When an F atom (in C4F4; bonded to C, and to Hf of the surface) of reacted hexafluorobutadiene (split into C4F4 (on Hf and O) and 2 × F (on Hf)) on clean (001)-oriented monoclinic HfO2 surface (areal coverage of 0.95 per square nanometer) is calculated with r2SCAN on r2SCAN+rVV10 geometries (remark: the surface is metastable, as it has a lower form; other products may be lower), the ground-state partial charge on F from Bader analysis is -0.62 e, the Bader charge on core-ionised F, counting the hole's positive charge is 0.03 e and the number of electrons gained by the adsorbate on core-hole formation from Bader analysis, which overestimates the charge transfer is 0.25.
We ran r2SCAN on an Au–Ga defect pair (Au_Si–Ga_Si) in diamond cubic Si (space group Fd-3m, No. 227) (most favourable atomic arrangement for each defect charge) (remark: the spin is unsure) and found that its (0/+) CTL above the VBM is 0.09 eV, its ∂(ε(+1/0) − E_VBM)/∂P is 1 meV/GPa and its pressure coefficient of the energy separation from the (+1/0) level up to the CBM is -19 meV/GPa.
When the reaction CH3N(CH2)CHCH* → CH3N(CH)CHCH* + H* on Co/Si-terminated CoSi2(110) is calculated with rev-vdW-DF2 (remark: this method missed its lab check), the intrinsic activation energy of the surface step, from the adsorbed reactant is 0.53 eV.
We ran transition-state theory on rev-vdW-DF2//r2SCAN+rVV10 on the reaction NH2(g) + H* → NH3(g) (abstraction by a radical) at a surface N atom on GaN(000-1) with adsorbed H (three out of four top-layer atoms carry H, 1.05 nm² simulation cell) (remark: r2SCAN+rVV10 missed its lab check on barriers) and found that its decadic logarithm of the rate per available site in 1/s, from the gas phase over the barrier, at 1 Torr and 700 °C is 4.7, its decadic logarithm of the rate per available site in 1/s, from the gas phase over the barrier, at 1 Torr and 900 °C is 4.5, its decadic logarithm of the rate per available site in 1/s, from the gas phase over the barrier, at 1 Torr and 1100 °C is 4.5, its log10[k(700 °C)/s⁻¹], starting from the adsorbed state is 11.2, its log10[k(900 °C)/s⁻¹], starting from the adsorbed state is 11.3 and its log10[k(1100 °C)/s⁻¹], starting from the adsorbed state is 11.4.
When Ru adatom at a close-packed Nb(110) step is calculated with transition-state theory on r2SCAN+rVV10 with PBEsol's prefactor (remark: this method missed its lab check on barriers; the adatom is metastable, as it's lower once it enters or rearranges the surface; the program warned about an electronic state; the slab's magnetism may be an artefact), the hopping rate per path for step descent at 25 °C is 5.5e-15 s⁻¹, the hopping rate per path for step descent at 100 °C is 1.1e-09 s⁻¹, the hopping rate per path for step descent at 250 °C is 0.0013 s⁻¹ and the hopping rate per path for step descent at 400 °C is 2.9 s⁻¹.
We ran LAK with a full core hole on r2SCAN geometries on an O atom (of a hydroxyl; neighbours Ga at 1.83 Å (which has 4 O), Ga at 1.92 Å (5 O); H at 1.013 Å; 1.01 Å from the defect) at interstitial H (charge +1; as a hydroxyl; nearest metals Zn at 2.5 Å, Ga at 2.5 Å, Ga at 2.5 Å, Ga at 2.6 Å and Zn at 2.8 Å) in amorphous Ga-Zn oxide (Ga:Zn = 1:1) (1 eV broadening, energy scale calibrated to ZnO's measured peak) (remark: not checked against measurements; a learned potential made the glass; includes a lasting rearrangement of the glass) and found that its peak absorption cross section at the oxygen K edge (1st peak out of 3) is 0.79 Mb, its σ_peak (O K-edge, 2nd of 3 peaks) is 1.30 Mb and its photoabsorption cross-section σ at the 3rd of 3 O K-edge peaks is 0.95 Mb.
When a Zn atom (bonded to 3 O; to 4 O without the defect; 1.94 Å from the defect) at an O vacancy with one H 2.0 Å away (charge -1; as H on metal; the missing O was bonded to 1 In and 3 Zn; the metals nearest to the vacant site are In at 1.6 Å, Zn at 1.9 Å, Zn at 2.1 Å, Zn at 2.6 Å and Zn at 3.3 Å) in a-In-Zn-O (cation ratio In:Zn = 1:1) is calculated with HSE06 on r2SCAN geometries (remark: such values missed their lab check; a learned potential made the glass; it may ionize in a larger cell; metals trap two of the electrons, and in HSE06 such forms are almost never as stable as charge +1), the zinc-67 quadrupolar coupling C_Q is -31.5 MHz.
When an O atom (bonded to 1 Ga and 3 Zn at 1.86 to 2.11 Å) in amorphous In-Ga-Zn oxide (In:Ga:Zn = 5:1:6) (defect-free, quenched sample 7) is calculated with r2SCAN (remark: such values missed their lab check; a learned potential made the glass), the ¹⁷O NMR quadrupolar coupling parameter C_Q is -2.50 MHz and the EFG asymmetry parameter η is 0.88.
When CH2CHCH adsorbed on (110)-oriented, Al/Rh-terminated RhAl after prior adsorption of 4.0 Al(CH3) per nm² (cell cross-section 1.01 nm^2) is calculated with rev-vdW-DF2 (remark: this method missed its lab check on clean surfaces), the ΔE_f [CH4(g)/H2(g) reference] is 3.34 eV and the adsorption energy difference from the bare surface (positive if weaker) is 0.12 eV.
When the reaction SiH3CH3(g) → SiH2CH3* + H* (dissociative adsorption; SiH2CH3 goes to the C atom and H to the Si atom) at two bonded surface atoms (bare Si and bare C) on 4H-SiC(11-20) slab with the remaining surface sites capped by H atoms (slab area 1.07 nm² per cell) is calculated with transition-state theory on HSE06-D3(BJ)//r2SCAN+rVV10 with a ωB97M-V cluster correction (remark: r2SCAN+rVV10 missed its lab check on barriers), the decadic logarithm of the rate of passage over the barrier (s⁻¹ per empty site) starting from gas at 1 Torr and 1100 °C is 2.7, the decadic logarithm of the rate of passage over the barrier (s⁻¹ per empty site) starting from gas at 1 Torr and 1350 °C is 2.6, the decadic logarithm of the rate of passage over the barrier (s⁻¹ per empty site) starting from gas at 1 Torr and 1600 °C is 2.6, the base-10 log of the elementary-step rate constant, in s⁻¹, from the adsorbed initial state at 1100 °C is 10.6, the base-10 log of the elementary-step rate constant, in s⁻¹, from the adsorbed initial state at 1350 °C is 10.7 and the base-10 log of the elementary-step rate constant, in s⁻¹, from the adsorbed initial state at 1600 °C is 10.8.
When initially bare Cu2O(111), after adsorbing 9.7 HBr per nm² (1.24 nm² cell) is calculated with r2SCAN+rVV10 (remark: a rebuilt layer, which a real surface needn't reach; from a provisional projection), the mean ICOHP per H–O bond, added H with 1 O neighbours is -8.67 eV and the ICOBI-derived mean bond order of H–O bonds formed by added H having 1 O in the first coordination shell is 0.70.
When a Sr–Y defect pair (Sr_La–Y_La) in hexagonal La2O3 (space group P-3m1, No. 164) (charge -1, atom: Y with 7 O at 2.22 to 2.76 Å, part of the defect) is calculated with r2SCAN ΔSCF (remark: such values missed their lab check, which had only other elements), the Y 3d BE shift referenced to the yttrium-on-lanthanum defect with charge 0 is -0.17 eV, the Y 3d initial-state CLS vs. Y_La (q = 0) is -0.17 eV and the final-state relaxation contribution to the Y 3d BE shift (reference: Y on the La sublattice at charge 0) is 0.00 eV.
We ran HSE06 on the C interstitial in beta-Ga2O3 (charge +1, spin 1/2, about C1 symmetry, nucleus: Ga with 6 O at 1.93 to 2.08 Å, 3.2 Å from the atom with the most spin) (remark: this charge is never the stable one; the isotropic part lacks core polarization) and found that its Fermi contact term for ⁶⁹Ga is 137 MHz and its b(⁶⁹Ga) (axial hf term, A∥ = a + 2b) is 4.74 MHz.
When a tellurium–zinc divacancy (V_Te–V_Zn) in zinc blende TeZn (most favourable atomic arrangement for each defect charge) is calculated with HSE06 (remark: not checked against measurements), the (2-/0) CTL above the VBM is 1.67 eV, the ∂(ε(0/-2) − E_VBM)/∂P is -108 meV/GPa and the pressure coefficient of the energy separation from the (0/-2) level up to the CBM is 217 meV/GPa.
We ran r2SCAN+rVV10 with HSE06 band edges on a Li substitutional on Ge in cristobalite-like GeSe2 (space group I-42d, No. 122) (remark: a charge may not be stable) and found that its (2+/3+) CTL above the VBM is 0.22 eV, its (2+/3+) CTL below the CBM is 2.15 eV, its (+/2+) CTL above the VBM is 0.28 eV, its (+/2+) CTL below the CBM is 2.10 eV, its (0/+) CTL above the VBM is 0.61 eV and its (0/+) CTL below the CBM is 1.76 eV.
We ran transition-state theory on RPBE with PBEsol's prefactor on a single Ag adatom on Rh(110) (remark: the same calculation in r2SCAN+rVV10 missed its lab check on barriers; the prefactor is assumed, and may be tenfold off) and found that its site-exchange rate per path with a top-layer atom, 25 °C is 4.2e-05 s⁻¹, its site-exchange rate per path with a top-layer atom, 100 °C is 0.093 s⁻¹, its site-exchange rate per path with a top-layer atom, 250 °C is 610 s⁻¹ and its site-exchange rate per path with a top-layer atom, 400 °C is 80000 s⁻¹.
When the cleavage of SiH2I2* into SiH2I* and I* on the (100) face of Co/Si-terminated CoSi predosed with 0.6 iPr-dad per square nanometre (1.56 nm² cell, iPr-dad: 1,4-diisopropyl-1,4-diazabutadiene) is calculated with r2SCAN+rVV10//rev-vdW-DF2 (remark: the same calculation in rev-vdW-DF2 missed its lab check on clean surfaces' barriers; the slab's lower magnetic state isn't used), the transition-state energy relative to the gas-phase reactant is -2.71 eV.
When In substituting for Hf near the a-HfO2/a-InGaZnO4 interface (d = 2.1 Å from interface 1 into a-HfO2, local coordination 7 × O) is calculated with HISS (remark: one site in one model; involves a charge at which the stack's own anions bond to each other; the same calculation in HSE06 missed its lab check), the effective U for charge state 0 is -0.81 eV.
We ran optB88-vdW//rev-vdW-DF2 on the reaction Ru(C6H6)(chd)* → Ru(C6H6)* + chd* on Ru(10-15) precovered with 1.2 chd per nm² (1.69 nm² cell, chd: 1,3-cyclohexadiene) (remark: the same calculation in rev-vdW-DF2 missed its lab check on clean surfaces' barriers; DFT didn't follow the whole path; it binds differently on the clean surface) and found that its change in apparent activation energy relative to the clean surface, both measured from the gas phase is 0.59 eV.
We ran RPBE on r2SCAN geometries on Pd migration by the interstitial mechanism in WN (space group Pm-3m) (remark: not checked against measurements) and found that its activation energy for migration in three dimensions is 3.79 eV, its highest saddle-point energy along the Pd diffusion path relative to bulk Pd is 7.64 eV, its E_int − E_min, with E_int for the true interstitial and E_min for the lowest-energy form, on a host site is 0.56 eV and its E_m for the direct interstitial mechanism, solute never residing on a host site is 3.24 eV.
We ran RPBE//rev-vdW-DF2 on dissociation of adsorbed SiH2I2 into SiHI2* and H* on Si-terminated Mo3Si(110) bearing 3.7 N(CH3)2 per nm² (cell cross-section 1.35 nm^2) (remark: the layer rearranges into a higher form than its reference, and a lower one may exist; the search may have missed a lower arrangement of the layer; any barrier to entering the layer is left out) and found that its transition-state energy relative to the gas-phase reactant is 0.79 eV.
We ran r2SCAN ΔSCF on r2SCAN+rVV10 geometries on an O atom (in C5O5W; bonded to C; O-C 1.16 Å; one of 4 alike) of the adsorbed product of the step W(CO)6 → W(CO)5* + CO* on clean Pt(111) surface (areal coverage of 0.94 per square nanometer) (remark: its lab check passed, but had no case like this; the program warned about the relaxation's electronic state; the product may have lower forms) and found that its O 1s binding energy (referenced to the Fermi level, calibrated to one measured line) is 530.94 eV.
We ran HSE06 on the O interstitial near the interfaces of a Hf0.5Zr0.5O2/SiO2/Si(001) gate stack (Δz = 0.6 Å into Si from interface 1 (top (001) face, Si against SiO2), 2 Si bonded in the 0 state, 2 Si in the -2 state) (remark: one site in one model; shallow levels aren't counted; the defect moves or rebonds away from this site) and found that its charge state of lowest formation energy over the whole Si band gap is 0.00 e.
We ran HSE06 ΔSCF on r2SCAN+rVV10 geometries on a Ta atom (in C12H29N3Ta; bonded to 3 N, and to 3 O of the surface) of the adsorbed product of the step O-H* + Ta(NtBu)(NEt2)3 → O-Ta(NtBu)(NEt2)2* + HNEt2 on OH-terminated m-ZrO2(001) (7.5 bridging OH nm⁻²) (areal coverage of 0.93 per square nanometer) (remark: its lab check passed, but had no case like this; its calibration, in a metal, may not carry over; the product may have lower forms; less sure for a transition metal in a compound) and found that its Ta 4f7/2 BE (vs. E_vac of the adsorbate-free surface, one-point calibration to experiment) is 29.07 eV.
When gaseous IrF3Cl (name: chlorotrifluoroiridium) is calculated with G0W0@ωB97X-D3(BJ)//ωB97X-D3(BJ) (remark: not checked against measurements), the negative of the energy of occupied level 25 relative to vacuum, counted from the highest, degenerate levels grouped is 37.1 eV.
When an In atom (bonded to 5 O; to 6 O without the defect; 3.85 Å from the defect) at interstitial H (charge -1; as H on metal; nearest metals Ga at 1.5 Å, Ga at 1.9 Å, Ga at 2.8 Å, In at 3.0 Å and Ga at 3.1 Å) in a-In-Ga-O (cation ratio In:Ga = 1:2) is calculated with r2SCAN (remark: not checked against measurements; a learned potential made the glass; usually not the lowest form at this charge; without the cell's charged background, about 0.2 eV higher per unit of positive charge; with the core hole its sign may differ), the initial-state In 1s core-level shift (CLS) from the mean In binding energy in the defect-free film is 0.33 eV and the initial-state indium 1s core-electron binding energy minus that of the same atom without the defect is 0.11 eV.
We ran r2SCAN on a Si substitutional on Hf in B2Hf (space group P6/mmm, No. 191) and found that its q_Bader(Si) is 0.88 e, its μ(Si) is 0 μ_B, its defect relaxation volume is -1.9 Å³ and its d_min(Si-B) is 2.33 Å.
When an In atom (bonded to 5 O at 2.08 to 2.22 Å) in non-crystalline In–Ga–Zn oxide with [In]:[Ga]:[Zn] = 5:1:3 (no defects, quench #6) is calculated with r2SCAN (remark: such values missed their lab check, which had only other elements; a learned potential made the glass), the indium-115 quadrupolar coupling C_Q is 106 MHz and the EFG asymmetry parameter η is 0.04.
When a surface Ti atom (bonded to H and 8 Si, and to C of the adsorbate; level with the adsorbate-free surface's top heavy atom) beside intact adsorbed dicobalt hexacarbonyl tert-butylacetylene on clean C54-TiSi2(001) slab (areal coverage of 0.64 per square nanometer) is calculated with PBEsol ΔSCF on r2SCAN+rVV10 geometries (remark: its lab check passed, but had no case like this; the thin slab distorts; the surface is metastable, as it has a lower form; partly dissociated, with a bond stretched by over 18%; its calibration, in a metal, may not carry over), the Ti 2p3/2 binding energy (referenced to the Fermi level, calibrated to one measured line) is 453.75 eV.
When monoclinic (P21/c) ZrO2 where La and Sc occupy 6.25% and 6.25% of the cation sites and compensating vacancies occupy 3.12% of the O sites (unstressed, disorder represented by a single Zr28La2Sc2O62 quasirandom cell) is calculated with HSE06 on r2SCAN+rVV10 geometries (remark: not checked against measurements), the computed VBM–CBM gap (counting any defect levels) is 5.3 eV.
When a N–Y defect pair (N_O–Y_Zr) in ordered Hf0.5Zr0.5O2 (space group Pc, No. 7) (polar orthorhombic phase, Hf and Zr in alternate (001) planes, charge +1, spin 1/2, on the O site with 2 Hf and 1 Zr at a mean 2.11 Å, about C1 symmetry, nucleus: Zr with 7 O at 1.99 to 2.26 Å, 2.99 Å from the atom with the most spin) is calculated with DD-PBE0 on HSE06 geometries, the quadrupolar coupling constant of ⁹¹Zr is -34.9 MHz and the Voronoi spin population of the atom is 0.003 electrons.
We ran PBEsol ΔSCF on r2SCAN+rVV10 geometries on a C atom (in C2H5Zn; bonded to 2 H, C and Zn) of the adsorbed product of the step O-H* + ZnEt2 → O-ZnEt* + C2H6 on GaAs(110), with one OH on each top Ga and one H on each top As (coverage 0.74 per nm²) (remark: not checked against measurements; the surface is metastable, as it has a lower form; the product may have lower forms) and found that its CLS of C 1s relative to C bonded to 2 H, C and Zn in diethylzinc vapour is -1.19 eV.